PBEsol+DMFT run on orthorhombic LaCo2As2 in Fmmm finished: largest long-lived d-shell local moment in the paramagnetic state = 0.502 μB, max. instantaneous d moment = 1.443 μB, QP mass enhancement = 1.864